Within DFT-PBE, Au$_2$PTe$_3$I$_2$ (#6) (remark: doubtful: the cell and its end members may not have kept one structure) is found to have a ΔE$_{mix}$ vs. Pmma AuTe$_2$I and Pmma AuP$_2$I of 15.95 meV/atom.